{"compound": "Hf6GeAs2", "space_group": "P31m, trigonal", "system": "titanium replacing hafnium (12-fold site), on 1 of 18 sublattice sites", "method": "r²SCAN", "DOS within ~0.4 eV of E_F [states/eV per atom]": 0.420}
{"compound": "InSc2Y3N6", "space_group": "P2/m, monoclinic", "system": "carbon replacing nitrogen (next to 2 Sc and 4 Y), on 1 of 12 sublattice sites", "method": "HSE06", "calculated largest gap near E_F [eV]": 0.693, "calculated E_gap (HOMO-LUMO) [eV]": 0.000}